First-principles data

| formula | case | theory | R(Si-Si) in the transition-state geometry, new bond [Å] | transition-state interatomic distance of the H–Si bond made in the reaction [Å] | transition-state interatomic distance of the Si–H bond broken in the reaction [Å] | ν_i(TS), lower bound [cm⁻¹] |
|---|---|---|---|---|---|---|
| otherwise hydrogen-terminated Si(001) 2x1 surface with non-rebonded SB-type steps | reaction SiH2Cl2(g) → SiHCl2* + H* (dissociative adsorption) at two neighbouring atoms of a step's edge (bare Si and bare Si), in-plane supercell area 4.73 nm² | r2SCAN+rVV10 | 3.35 | 1.82 | 1.58 | 47 |